Simulation summary

| Formula | Case | Theory | Remark | s-orbital spin population in the atom's PAW sphere [electrons] | p spin population ρ_p inside the atom's PAW sphere [electrons] |
|---|---|---|---|---|---|
| low-density a-InGaZnO4 model with ρ = 4.75 g·cm⁻³ | O atom (neighbours Ga at 1.81 Å (which has 4 O), Zn at 1.99 Å (4 O), In at 2.04 Å (3 O); 2.85 Å from the defect) at an O vacancy holding one H (charge 0; as H on metal; the missing O was bonded to 2 In and 1 Ga; nearest metals Ga at 1.7 Å, In at 1.9 Å, Ga at 3.3 Å, In at 3.4 Å and Zn at 3.7 Å) | HSE06 on r2SCAN geometries | a learned potential made the glass; this form is never the stable one in HSE06 | 0.008 | 0.072 |